In2Sc3P4N (Cm)
functional: PET-OMAD-S (machine-learned potential)
volume: 18 A^3/atom